Computed values

[r²SCAN] O-vacancy defect in a-In-Ga-Zn-O of metal composition In:Ga:Zn = 1:4:1 (atomic), 174-atom sample no. 8 (remark: a learned potential made the glass; not checked against measurements; the RPA puts such levels lower in energy): EC − ε(+2/0) with each charge state at its lowest-energy site = -0.09 eV
[r²SCAN] N on O's site in amorphous In-Zn oxide (In:Zn = 1:5), at an O site originally bonded to Zn at 1.94 Å, In at 2.09 Å, In at 2.25 Å (remark: a learned potential made the glass; not checked against measurements, and a related check on crystals missed; a single hole may be bound too weakly; one site in one model; may include the glass's own relaxation): (1+/0) thermodynamic transition level below the conduction band edge = -0.04 eV, (0/1-) thermodynamic transition level below the conduction band edge = 0.32 eV, (1+/0) thermodynamic transition level above the valence band edge = 1.03 eV, (0/1-) thermodynamic transition level above the valence band edge = 0.67 eV